Computed values

G0W0@r2SCAN, before the exciton gives Ac₂NI₃ [Pbcn] a calculated QP gap Eg (G₀W₀, no e–h interaction) of 4.21 eV.
G0W0@r2SCAN, before the exciton gives Rb₃KB₄F₁₆ [Pm] a calculated QP gap Eg (G₀W₀, no e–h interaction) of 13.50 eV.